Computed values

crystal & space group & case & functional & result \\
\hline
KLiNb2O4 & P-3m1, #164 & - & r2SCAN & surface area fraction of the dominant form on the equilibrium crystal shape 57 %; Wulff shape elongation 1; Wulff shape sphericity Ψ 0.76 \\
BrCe2ClN2 & P4mm, #99 & face: (0 0 1) & r2SCAN & surface area fraction of the dominant form on the equilibrium crystal shape 83 %; flatness of the equilibrium crystal habit 11.17; Wulff shape elongation 1; contribution of {001} to the surface area of the equilibrium crystal shape (ECS) 83 % \\